[r²SCAN+rVV10] AuSn (10-11)/BaPd (010): ideal work of separation = 1.73 J m⁻², shortest interatomic distance across the interface = 2.66 Å, work function difference (AuSn minus BaPd) = 2.42 eV